| Formula | System | Method | Remark | s-orbital spin population in the atom's PAW sphere [electrons] | p spin population ρ<sub>p</sub> inside the atom's PAW sphere [electrons] | d-orbital spin population in the atom's PAW sphere [electrons] |
|---|---|---|---|---|---|---|
| am-InGaZnO<sub>4</sub> | In atom (neighbours O at 2.10, 2.11, 2.13, 2.17 and 2.21 Å; nearest metal Zn at 3.16 Å; 5.15 Å from the defect) at an O vacancy holding one H (charge 0; as H on metal; the missing O was bonded to 1 In, 1 Ga and 1 Zn; nearest metals In at 1.9 Å, Zn at 2.0 Å, Ga at 2.3 Å, In at 2.8 Å and In at 3.5 Å) | r²SCAN | a learned potential made the glass; it may ionize in a larger cell; this form is never the stable one in HSE06 | 0.007 | 0.001 | 0.001 |